We ran r²SCAN on r²SCAN+rVV10 geometries on a surface Cu atom (bonded to 9 Cu, and to C of the adsorbate; level with the adsorbate-free surface's top heavy atom; one of 3 alike) beside the adsorbed product of the step NMe2* → NMe* + CH3* (earlier: NMe2 is adsorbed alone) on pristine Cu(111) (coverage 1.14 per nm²) (remark: the product may have lower forms) and found that its Bader atomic charge q(Cu) in the electronic ground state is 0.12 e, its Bader charge on Cu in the core-hole state, including the charge of the hole is 0.62 e and its difference between the highest and lowest initial-state Cu 2p3/2 shifts of like atoms is 0.08 eV.
When vacancy-mediated migration of Cu in Ni2Al3 in P-3m1, No. 164 (on Ni's site, paired with a vacancy of Ni) is calculated with r2SCAN, the Bader charge of Cu in the lowest-energy configuration is -2.01 e, the local magnetic moment on Cu in the most stable configuration is 0 μB, the ΔV_rel (ground state) is 0.2 Å3, the d_min(Cu-Al) in the lowest-energy configuration is 2.47 Å and the d_min(Cu-Ni) in the lowest-energy configuration is 2.71 Å.
When vacancy-mediated migration of Cu in ZrSi2 in Cmcm, No. 63 (on Si's site, paired with a vacancy of Si, axes c < a < b) is calculated with r2SCAN, the Bader charge on Cu at the saddle point is -0.55 e, the magnetic moment of Cu at the transition state is 0 μB, the saddle-point relaxation volume is -0.7 Å3, the closest Cu-Si contact in the saddle-point configuration is 2.24 Å and the closest Cu-Zr contact in the saddle-point configuration is 2.72 Å.
When the Cu interstitial at the (4,4) quadruple Shockley stacking fault on the (0001) plane of SiC in P6_3mc, No. 186 (4H polytype, Zhdanov numbers counted towards the Si face, charge +1) is calculated with r²SCAN (VASP), the Bader charge of Cu at the lowest-energy site near the middle of the fault is 0.3 e and the shortest Cu–C distance at the lowest-energy site near the fault centre is 1.966 Å.
We ran r2SCAN on Cu3Pd in Pm-3m (L12 structure) and found that its Bader charge of Cu on the site with 8 Cu and 4 Pd neighbors is 0.13 e and its q_Bader(Pd), 12-fold Cu-coordinated site is -0.38 e.